Task: estimate the PBE+D3(BJ) result for ordered HfS0.6Se1.4 (Cm).
Answer: directionally averaged hole effective mass (harmonic mean) 0.322 m₀

Q: What does r2SCAN give for ordered Cd2P3I0.5Cl0.5 (C2) ((010) in-plane biaxial strain of +0.8%)?
A: The directionally averaged hole effective mass (harmonic mean) is 0.547 m₀, the strain-induced change in total energy is 0.582 meV atom⁻¹ and the half-trace of the in-plane stress tensor (compression negative) is 0.647 GPa.

Task: estimate the r2SCAN result for Se2SiO6 (P21/c).
Answer: directionally averaged hole effective mass (harmonic mean) 2.551 m₀

Task: estimate the PBEsol result for sinoite (Si2N2O) ((010) in-plane biaxial strain of -1.2%) (remark: doubtful).
Answer: directionally averaged hole effective mass (harmonic mean) 2.734 m₀

Task: estimate the PBE result for ordered Ga0.5Al1.5O3 (Cm) ((100) in-plane biaxial strain of +2%) (remark: doubtful).
Answer: directionally averaged hole effective mass (harmonic mean) 3.944 m₀

Q: What does PBEsol give for TiAl2O5 (Cmc21) (uniaxial strain ∥ [010]: +1%) (remark: doubtful)?
A: The directionally averaged hole effective mass (harmonic mean) is 1.186 m₀.

Task: estimate the r2SCAN+D3(BJ) result for ZrNBr (Pmmn) ((001) biaxial strain, ε_∥ = +1.6%, ε_⊥ = 0) (remark: doubtful).
Answer: directionally averaged hole effective mass (harmonic mean) 0.695 m₀

Q: What does PBE give for ordered Ba0.5Sr0.5TiO3 (P4/mmm) (uniaxial strain ∥ [001]: -1%) (remark: doubtful)?
A: The directionally averaged hole effective mass (harmonic mean) is 1.199 m₀.

Q: What does r2SCAN give for CdSnO3 (C2/m) (-3% biaxial strain in the (001) plane, other dimensions held) (remark: doubtful)?
A: The directionally averaged hole effective mass (harmonic mean) is 4.346 m₀ and the strain-induced change in total energy is 22.04 meV atom⁻¹.

Task: estimate the PBE result for BiLi6CsO6 (R-3m).
Answer: directionally averaged hole effective mass (harmonic mean) 1.722 m₀, isotropic shear modulus μ (Hill approximation) 51.14 GPa, Young's modulus (Voigt–Reuss–Hill average) 126.0 GPa, C11 149.6 GPa and C12 54.07 GPa

Task: estimate the LDA result for SnSi7C8 (P3m1) (+4.5% shear strain between [11-20] and [0001]).
Answer: directionally averaged hole effective mass (harmonic mean) 0.634 m₀

Task: estimate the LDA result for Hf3ZrS5Se3 (Pm) (+3% uniaxial strain along [100]) (remark: doubtful: the gap is so narrow that the bands may be inverted).
Answer: directionally averaged hole effective mass (harmonic mean) 0.460 m₀

Task: estimate the PBE+D3(BJ) result for CuAuBr2 (P-4m2) (remark: doubtful: the gap is so narrow that the bands may be inverted).
Answer: directionally averaged hole effective mass (harmonic mean) 0.311 m₀

Task: estimate the PBEsol result for AlGa6P2As5 (R3m) (under uniaxial strain of +2% in the [0001] direction, other dimensions fixed).
Answer: directionally averaged hole effective mass (harmonic mean) 0.119 m₀, strain-induced change in total energy 3.805 meV atom⁻¹ and σ_uniaxial (tensile > 0) 2.898 GPa

Task: estimate the PBE result for Ga4AlN5 (I-4m2) (+0.75% biaxial strain in the (100) plane).
Answer: directionally averaged hole effective mass (harmonic mean) 0.402 m₀, strain-induced change in total energy 1.491 meV atom⁻¹ and half-trace of the in-plane stress tensor (compression negative) 2.872 GPa

Task: estimate the GLLB-SC result for YGaIn2N4 (Pm) (remark: doubtful).
Answer: directionally averaged hole effective mass (harmonic mean) 0.452 m₀

Q: What does r2SCAN give for AlScYN3 (Cm)?
A: The directionally averaged hole effective mass (harmonic mean) is 0.439 m₀.

Task: estimate the r2SCAN result for ordered AlAs0.5Sb0.5 (P3m1).
Answer: directionally averaged hole effective mass (harmonic mean) 0.266 m₀

Q: What does PBEsol give for TiAl2SrO6 (R32)?
A: The directionally averaged hole effective mass (harmonic mean) is 1.325 m₀.

Task: estimate the rev-vdW-DF2 result for ordered GeS0.25Se0.75 (Pm) ((001) in-plane biaxial strain of +1%).
Answer: directionally averaged hole effective mass (harmonic mean) 0.484 m₀, strain-induced change in total energy 1.196 meV atom⁻¹ and half-trace of the in-plane stress tensor (compression negative) 0.923 GPa

Q: What does LDA give for AlScO3 (R-3) (remark: doubtful)?
A: The directionally averaged hole effective mass (harmonic mean) is 1.926 m₀.

Task: estimate the PBE result for Cu2AlGaO4 (P-3m1) (remark: doubtful).
Answer: directionally averaged hole effective mass (harmonic mean) 4.126 m₀

Task: estimate the PBEsol result for fluorite CdF2 (Fm-3m) (at 4 GPa).
Answer: directionally averaged hole effective mass (harmonic mean) 2.792 m₀

Q: What does PBE+D3 give for AgNa5F6 (P2/m) (uniaxial strain ∥ [100]: +1.6%) (remark: doubtful)?
A: The directionally averaged hole effective mass (harmonic mean) is 9.335 m₀.

Q: What does PBEsol give for Zr2ScNaO6 (P4/mmm) (remark: doubtful)?
A: The directionally averaged hole effective mass (harmonic mean) is 1.292 m₀.

Task: estimate the revPBE result for ordered SrHf0.5Ti0.5O3 (Amm2) ((001) biaxial strain, ε_∥ = -3%, ε_⊥ = 0) (remark: doubtful).
Answer: directionally averaged hole effective mass (harmonic mean) 1.278 m₀

Q: What does PBEsol give for AgYSTe (Pmm2) ((001) biaxial strain, ε_∥ = +2%, ε_⊥ = 0) (remark: doubtful: the gap is so narrow that the bands may be inverted)?
A: The directionally averaged hole effective mass (harmonic mean) is 0.683 m₀.

Q: What does PBE+D3(BJ) give for ordered W0.75Mo0.25Se1.5Te0.5 (Pmm2) (uniaxial strain ∥ [001]: +2%)?
A: The directionally averaged hole effective mass (harmonic mean) is 0.988 m₀, the strain-induced change in total energy is 4.135 meV atom⁻¹ and the σ_uniaxial (tensile > 0) is 3.166 GPa.

Task: estimate the PBEsol result for Zn3SeTe2 (Imm2).
Answer: directionally averaged hole effective mass (harmonic mean) 0.192 m₀, isotropic shear modulus μ (Hill approximation) 25.20 GPa, Young's modulus (Voigt–Reuss–Hill average) 65.55 GPa, Poisson's ratio (Hill) 0.301 and longitudinal sound velocity v_l (polycrystalline) 3.958 km/s

Q: What does PBE give for PbZnTe2 (P-4m2) (remark: doubtful: the gap is so narrow that the bands may be inverted)?
A: The directionally averaged hole effective mass (harmonic mean) is 0.371 m₀.

Q: What does PBEsol give for ordered In0.625Ga0.375S (C2)?
A: The directionally averaged hole effective mass (harmonic mean) is 0.343 m₀.

Task: estimate the LDA result for ordered Ba0.5Ca0.5ZrO3 (I-42m) (keeping the SrCaZr2O6 lattice).
Answer: directionally averaged hole effective mass (harmonic mean) 1.196 m₀